DFT results

## CoPdCu6 (space group Fm-3m)
r²SCAN results
calculated bandgap: 0.00 eV